First-principles data

Formula	Space group	System	Theory	Density of states within about 0.2 eV of the Fermi energy [states/eV per atom]
Nb₃IrPt₂ (110) surface	P4/mmm, no. 123	4.0 Å thick layer	HISS	0.741
LaSc2Ga4	Immm	(100) surface, 4.1 Å film	hybrid DFT (HSE06)	1.007